1. model SiOCH: methylated a-SiO2, 2.8 Si-CH3 nm⁻², 1.4 OH nm⁻², reaction C2H3O2* + NH3 → AcOH + NH2* at a full inhibitor layer of acetic acid (bound by AcOH + OH* → C2H3O2* + H2O; 0.7 per nm²), in-plane cell area 1.45 nm²: r2SCAN+rVV10 (remark: this method missed its lab check on layers' densities and losses; one patch of a glass that a learned potential made; the slab may have a lower form) ΔE‡ (from the adsorbed state) 0.66 eV, E_TS relative to the separated reactants 0.29 eV, energy change of reaction from isolated reactants to adsorbed products -0.12 eV, overall reaction energy, separated reactants to separated products 0.44 eV, desorption energy of the gaseous by-product 0.57 eV
2. dimer-reconstructed Si(100)-(2×1) surface with each dimer atom capped by one F, etch step (*Si)2(*SiF)Si• + CHF3(g) → (*Si)2(*SiF)SiF + CHF2(g) (the dangling bond taking F from CHF3), 1.18 nm² slab cell: rev-vdW-DF2//r2SCAN+rVV10 (remark: r2SCAN+rVV10 missed its lab check on barriers; its electronic state is in doubt; semilocal DFT tends to lower or remove radicals' barriers) ΔE‡ relative to the adsorbed state 0.77 eV, transition state energy with respect to the separated reactants 0.53 eV, reverse barrier from the adsorbed products 0.96 eV, highest overall barrier between any state and a later state, with the desorption step counted 0.77 eV